| Formula | Space group | Case | Functional | Result |
|---|---|---|---|---|
| BaNdInO$_4$ | P2$_1$/c, monoclinic | - | r2SCAN meta-GGA | root mean square displacement (RMSD) of In along the crystallographic a axis at 298 K 0.068 Å; square root of the b-axis mean-square displacement of In at 298 K 0.073 Å; √⟨u_c²⟩ of In at 298 K 0.061 Å; root mean square displacement (RMSD) of O along the crystallographic a axis at 298 K 0.102 Å; square root of the b-axis mean-square displacement of O at 298 K 0.102 Å; √⟨u_c²⟩ of O at 298 K 0.107 Å |
| TlC3H2Se | P-1 | - | r2SCAN meta-GGA | frequency of the most intense IR-active phonon 1015 1/cm; intensity of the strongest IR band 91.4 km/mol; total infrared absorption intensity 588 km/mol; largest ω$_{LO}$ among the polar modes 3170 1/cm |
| SiNF | Pmn2$_1$, orthorhombic | holes | HSE06 + SOC | Seebeck coefficient S at T = 600 K and doping concentration 1e+18 cm⁻³ 693 μV/K; Seebeck coefficient S at T = 600 K and doping concentration 1e+19 cm⁻³ 495 μV/K; Seebeck coefficient S at T = 600 K and doping concentration 1e+20 cm⁻³ 300 μV/K; Seebeck coefficient S at T = 600 K and doping concentration 1e+21 cm⁻³ 131 μV/K |
| BaZn$_3$V$_2$O$_8$(OH)$_2$ | R-3m, rhombohedral | holes | HSE06 + SOC | (S²σ/τ)_max at T = 300 K 14 ×10¹⁰ W/(m K² s); (S²σ/τ)_max at T = 600 K 28 ×10¹⁰ W/(m K² s); (S²σ/τ)_max at T = 900 K 36 ×10¹⁰ W/(m K² s) |